Crystal & Symmetry & System & Functional & Remark & Result \\
\hline
YPt2GaGe & P4/nmm & (100) surface, 4.1 Å film & HSE06 & doubtful: it includes the strain energy of another functional's geometry & surface formation energy 1.17 J m⁻² \\
Pt$_{3}$AgCu$_{4}$ & Pmm2, #25 & - & PBEsol & - & formation energy -0.06 eV/atom \\
Ti2NiB2 & P4/mbm & Pd substituting for Ni, 1 in 8 & mBEEF & doubtful: it includes the strain energy of another functional's geometry & substitution energy E$_{sub}$ 0.02 eV \\
Fe$_{2}$CoNi$_{4}$ & I4/mmm, #139 & (110)-oriented surface, d$_{slab}$ = 5.2 Å & PBEsol & - & density of states within about 0.2 eV of the Fermi energy 1.420 states/eV per atom; spin polarization near the Fermi level -68.47 %; highest spin magnetic moment among all atomic sites 2.939 μB \\
MgLaPd$_{2}$Ge$_{2}$ & P$\bar{3}$m1, #164 & - & SevenNet-l3i5 (machine-learned potential) & - & bulk modulus B 89 GPa \\
CuAlSe2 & P42/m & Cd substituting for Cu, 1 in 8 & MACE-MPA-0 (machine-learned potential) & - & substitution energy E$_{sub}$ -0.09 eV \\
KLi2LuSb2 & P-3m1 & (11-20) surface, 4.6 Å film & r2SCAN+rVV10+SOC & doubtful: it includes the strain energy of another functional's geometry & surface formation energy 0.62 J m⁻² \\
Co$_{3}$Ni$_{8}$ & C2/m, #12 & Zn replacing Co (next to 4 Co and 8 Ni), 16.7% Zn-doped & GAM & - & density of states within about 0.4 eV of the Fermi energy 1.275 states/eV per atom; spin polarization near the Fermi level -76.89 %; total spin magnetic moment of the cell 19.33 μB; highest spin magnetic moment among all atomic sites 1.897 μB \\